First-principles data

formula & symmetry & theory & remark & E_f [eV per atom] \\
\hline
In3GaP4 & Pmm2 & DFT (r2SCAN) & - & -0.4 \\
W2Ti2Ge3Si5 & P4mm & r2SCAN+rVV10 & - & -0.2 \\
V3N & P6322 & DFT (PBEsol) & - & -0.8 \\
Sr2Ag4AlPbGe2 & C2, #5 & AM05 & doubtful: it includes the strain energy of another functional's geometry & -0.3 \\